Calculated properties

r2SCAN+rVV10 gives imidazole adsorbed on bare Ru(0001) (coverage 0.99 per nm², intact) a shortest bond from adsorbate C to surface Ru of 2.16 angstrom, a shortest bond from adsorbate N to surface Ru of 2.14 angstrom, a maximum change in C–N bond length upon adsorption of 0.088 angstrom, a largest Δr(C–C) upon adsorption of 0.065 angstrom and a maximum change in N–H bond length upon adsorption of 0.010 angstrom.